Calculated properties

a-In–Ga–Zn–O with cation ratio In:Ga:Zn = 10:1:1, O atom (neighbours In at 2.11 Å (which has 5 O), In at 2.18 Å (5 O), In at 2.19 Å (5 O), In at 2.25 Å (6 O)), sample 7, generated by quenching, no defect introduced, smeared by 1 eV, energy axis anchored to the peak position measured for ZnO / LAK with a full core hole on r2SCAN geometries (remark: such values missed their lab check; a learned potential made the glass) / onset of the O K-edge absorption (where the cross-section reaches 0.25 Mb) 531.31 eV / centroid of the O K-edge absorption (over 528 to 548 eV) 538.45 eV / peak energy of the O K-edge absorption (1st of 2 peaks) 532.9 eV / peak energy of the O K-edge absorption (2nd of 2 peaks) 539.7 eV
gaseous Te(NH2)(NEtMe), name: amido(ethylmethylamido)tellurium / binary-encounter-Bethe (BEB) theory on Hartree-Fock orbitals with an ωB97M-V threshold (remark: this method missed its lab check) / peak total electron-impact ionization cross section 17.6 Å²
H-covered InN(0001)-2×2 with N adatoms, reaction AlCl3(g) + H* → AlCl2* + HCl(g) (exchange with a surface group; the molecule's Cl atom bonds to the surface group's H atom, and the rest of the molecule stays on the surface) at a surface N adatom, 1.30 nm² cell / RPBE//r2SCAN+rVV10 (remark: not checked against measurements; a lower path may exist; the saddle may be that of another motion) / activation barrier (from the adsorbed state) 2.73 eV / transition-state energy (relative to the separated reactants) 0.72 eV / reverse barrier (from the adsorbed products) 0.15 eV / overall barrier (largest rise from any state to a later one, desorption included) 2.73 eV
single W atom adsorbed on a pseudomorphic Pt bilayer on Ru(0001) / DFT-PBEsol (remark: the same calculation in r2SCAN+rVV10 missed its lab check on metal adatoms; the adatom is metastable, as it's lower once it enters or rearranges the surface; the added element's arrangement is assumed) / adsorption energy from the free atom (negative if bound) -6.460 eV
Sb in place of one Mo atom 2.5 Å below the Mo(111) surface / r2SCAN+rVV10 on rescaled rev-vdW-DF2 geometries (remark: the same calculation in rev-vdW-DF2 missed its lab check on pure metals) / substitution energy (Sb taken from gaseous SbH3 minus 3/2 H2, Mo returned to solid Mo) -0.04 eV / segregation energy (from the like site 5.2 Å deep, negative if this site is favored) 0.28 eV
Cu (copper) (No. 225), cleavage through a sheet of S on Cu sites in the (100) plane, S areal density 3.92 nm⁻², i.e. 1 per 4 in-plane primitive cells, uncharged cell, interlayer spacing 1.79 Å at the cut / PBEsol on rescaled r2SCAN geometries (remark: the same calculation in r2SCAN missed its lab check) / change in the relaxed work of separation per S atom (its segregation energy from the crystal to the new surface, negative if it embrittles) -1.31 eV / relative change in the relaxed work of separation (from the pure crystal's) -22.6 %
MoSi2 (molybdenum disilicide) (No. 139), Ir interstitial migration / DFT-r2SCAN (remark: not checked against measurements) / migration barrier (within the (001) plane) 3.32 eV / upper bound on the migration barrier (in all three dimensions) 3.90 eV
fluorinated m-HfO2(-111) slab with 18.3 F atoms per nm² of surface, C atom (bonded to 3 H and Al; one of 2 alike) of intact adsorbed AlMe2Cl, coverage 0.76 × 10¹⁴ cm⁻² / HSE06 ΔSCF on r2SCAN+rVV10 geometries (remark: its lab check passed, but had no case like this; the surface is metastable, as it has a lower form; a bond of the surface opens) / core-level C 1s binding energy (from the vacuum level of the adsorbate-free surface, calibrated to one measured line) 288.90 eV